Simulation summary

BN [F-43m], Cr on B's site, charge 0, spin 3/2, about C2v symmetry, nucleus: B with 4 N at 1.53 to 1.58 Å, 2.66 Å from the atom with the most spin, mean of 4 alike; DD-PBE0 on HSE06 geometries (remark: the sign means little, as η is near 1); nuclear quadrupole coupling constant of ¹¹B -0.22 MHz
beta-N<sub>4</sub>Si<sub>3</sub>, boron substituting for silicon paired with titanium substituting for silicon (B<sub>Si</sub>–Ti<sub>Si</sub>), charge 0, spin 1/2, about Cs symmetry, nucleus: B with 4 N at 1.57 to 1.63 Å, part of the defect, 1.63 Å from the atom with the most spin; r²SCAN on HSE06 geometries; nuclear quadrupole coupling constant of ¹¹B -0.55 MHz; N↑ − N↓ in the atom's Voronoi cell -0.013 electrons
4H-CSi, boron substituting for carbon paired with sulfur substituting for carbon (B<sub>C</sub>–S<sub>C</sub>), 4H polytype, charge 0, spin 1/2, on the hexagonal site of C and the quasi-cubic site of C, about C1 symmetry, nucleus: B with 4 Si at 1.87 to 1.92 Å, part of the defect, 4.82 Å from the atom with the most spin; HSE06 (remark: probably depends on the cell's size); nuclear quadrupole coupling constant of ¹¹B -0.19 MHz; N↑ − N↓ in the atom's Voronoi cell 0.000 electrons
alpha-GaN, boron substituting for gallium paired with manganese substituting for gallium (B<sub>Ga</sub>–Mn<sub>Ga</sub>), charge +1, spin 3/2, about C1 symmetry, nucleus: B with 4 N at 1.65 to 1.67 Å, part of the defect, 3.15 Å from the atom with the most spin; HSE06; nuclear quadrupole coupling constant of ¹¹B 0.20 MHz; asymmetry parameter η 0.72; N↑ − N↓ in the atom's Voronoi cell 0.016 electrons; net s-electron spin within the atom's projector augmented-wave sphere 0.003 electrons; atomic p spin population ρ<sub>p</sub> (PAW sphere) 0.010 electrons
wurtzite AlN [P6<sub>3</sub>mc], boron substituting for aluminum paired with carbon substituting for nitrogen (B<sub>Al</sub>–C<sub>N</sub>), charge 0, spin 1/2, about C1 symmetry, nucleus: B with 1 C at 1.65 Å and 3 N at 1.66 to 1.69 Å, part of the defect, 1.65 Å from the atom with the most spin; HSE06; nuclear quadrupole coupling constant of ¹¹B -1.10 MHz; asymmetry parameter η 0.17; N↑ − N↓ in the atom's Voronoi cell -0.009 electrons; net s-electron spin within the atom's projector augmented-wave sphere -0.004 electrons; atomic p spin population ρ<sub>p</sub> (PAW sphere) -0.013 electrons
MgO [Fm-3m], boron substituting for magnesium paired with boron substituting for magnesium (B<sub>Mg</sub>–B<sub>Mg</sub>), charge -1, spin 1/2, about C2v symmetry, nucleus: B with 2 O at 1.44 to 1.50 Å, 1 B at 1.55 Å and 1 Mg at 2.39 Å, part of the defect and with the most spin, mean of 2 alike; r²SCAN on HSE06 geometries; nuclear quadrupole coupling constant of ¹¹B -2.50 MHz; N↑ − N↓ in the atom's Voronoi cell 0.321 electrons
sinoite (N<sub>2</sub>OSi<sub>2</sub>), boron substituting for silicon paired with a nitrogen-on-oxygen antisite defect (B<sub>Si</sub>–N<sub>O</sub>), charge 0, spin 1, about C1 symmetry, nucleus: B with 4 N at 1.55 to 1.59 Å, part of the defect, 1.59 Å from the atom with the most spin; HSE06; nuclear quadrupole coupling constant of ¹¹B 0.97 MHz; asymmetry parameter η 0.13; N↑ − N↓ in the atom's Voronoi cell -0.025 electrons; net s-electron spin within the atom's projector augmented-wave sphere -0.007 electrons; atomic p spin population ρ<sub>p</sub> (PAW sphere) -0.027 electrons
diamond cubic Si [Fd-3m], B on Si's site next to interstitial Ni, charge 0, spin 1/2, about Cs symmetry, nucleus: B with 4 Si at 2.07 to 2.17 Å and 1 Ni at 2.10 Å, part of the defect, 2.1 Å from the atom with the most spin; HSE06 (remark: the sign means little, as η is near 1); nuclear quadrupole coupling constant of ¹¹B -0.57 MHz; asymmetry parameter η 0.96